{"formula": "diamond cubic Si", "sg": "Fd-3m", "case": "Ga on Si's site next to a vacancy of Si, charge 0, spin 1/2, about Cs symmetry, nucleus: Si with 4 Si at 2.36 Å, 3.83 Å from the atom with the most spin", "xc": "HSE06", "N↑ − N↓ in the atom's Voronoi cell [electrons]": 0.033, "s-orbital spin population in the atom's PAW sphere [electrons]": 0.003, "p-projected spin magnetization within the atom's PAW sphere [electrons]": 0.012, "d contribution to the site's PAW-sphere spin magnetisation [electrons]": 0.001}
{"formula": "4H-silicon carbide", "case": "O–N defect pair (O_i–N_i), 4H polytype, charge +2, spin 1/2, about Cs symmetry, nucleus: C with 1 N at 1.39 Å and 3 Si at 1.85 to 1.97 Å, 1.39 Å from the atom with the most spin", "xc": "r²SCAN on HSE06 geometries", "N↑ − N↓ in the atom's Voronoi cell [electrons]": 0.102}